Simulation summary

compound & space group & case & method & remark & result \\
\hline
SiTa$_{2}$ & P4/nmm, no. 129 & - & PBEsol & doubtful & Drude plasma energy (along c) 3.935 eV; resistivity times mean free path, ρλ (along c) 15.32 10⁻¹⁶ Ω m² \\
Cs2Li2ThO4 & C2/m & - & PBEsol & - & bulk modulus 52 GPa \\
CoPd$_{5}$ & P-62m, no. 189 & - & PBEsol & without LO-TO splitting & highest zone-center phonon 233 cm⁻¹ \\
reidite (O$_{4}$SiZr) & - & under biaxial strain of +2.4% in the (001) plane, other dimensions fixed & HSE06 & - & lowest optical phonon at the zone centre (negative if imaginary) 184.4 cm⁻¹ \\
TaPd & P4/nmm & -3% biaxial strain in the (001) plane & HSE06 & - & density of states within about 0.2 eV of the Fermi level 0.345 states/eV per atom; energy relative to the unstrained cell 29.52 meV/atom; mean in-plane stress, positive in tension -9.305 GPa \\
NZr$_{2}$ & R-3m, no. 166 & - & PET-OMAD-S (machine-learned potential) & - & formation energy -1.4 eV per atom \\
ReMoSSe3 & P3m1 & - & r2SCAN+D3(BJ) & - & density 7.837 g/cm³; mean distance to the nearest neighbour 2.480 Å; lattice constant a 3.256 Å; lattice constant c 12.72 Å; mean distance from the Re site to its 6 nearest neighbours 2.510 Å \\
Be$_{2}$PbS$_{3}$ & P-3m1, no. 164 & - & r2SCAN & - & volume 16 Å³ per atom \\
BCuHg$_{2}$S$_{2}$Se$_{2}$ & Pmn2$_{1}$, no. 31 & - & HSE06 & - & calculated smallest direct gap 1.232 eV; hole mass (harmonic mean over directions) 0.313 m_e \\
Pd5Mg & Cmmm & - & LDA & - & density of states within about 0.2 eV of the Fermi level 1.067 states/eV per atom \\
AsBi$_{2}$Ca$_{4}$SbZn$_{2}$ & Cm, no. 8 & - & PBEsol & - & lowest optical phonon at the zone centre (negative if imaginary) 44.81 cm⁻¹ \\
LaLuNb$_{2}$O$_{8}$ & Cm, no. 8 & under biaxial strain of +2% in the (001) plane, other dimensions fixed & r2SCAN+rVV10 & - & energy relative to the unstrained cell 10.39 meV/atom; mean in-plane stress, positive in tension 5.940 GPa \\
CMgZr$_{2}$ & R3m, no. 160 & at the lattice parameters of MgTi$_{2}$C & HSEsol & - & calculated band gap 0.0 eV \\
BaSrZn & F-43m & - & MS-B86bl & - & volume 45 Å³ per atom \\
Cs$_{2}$F$_{6}$Hf & P-3m1, no. 164 & - & HSE06 & - & calculated smallest direct gap 9.384 eV \\
AgAuLu$_{2}$S$_{6}$Sr$_{2}$ & Amm2, no. 38 & - & PBEsol & - & calculated band gap 1.6 eV \\